First-principles data

IrCrGdO$_{6}$ (P$\bar{3}$1c, #163) | r2SCAN+U | mean electron effective mass: 1.10 m_e
RuNiScSi$_{2}$ (I$\bar{4}$m2, #119) | r²SCAN | mean Bader charge (Sc): 1.64 e | mean Bader charge (Ni): -0.46 e | mean Bader charge (Ru): -1.42 e | mean Bader charge (Si): 0.12 e
CrAg$_{5}$Br$_{8}$ (Cmmm, #65) | r2SCAN+U+rVV10 | net magnetic moment: 0.21 μB/atom
Pt$_{2}$Sc$_{6}$O (P2$_{1}$/c, #14) | r²SCAN | states at Fermi level with spin-orbit coupling: 0.31 per eV per atom | cohesive energy with spin-orbit coupling: 5.52 eV/atom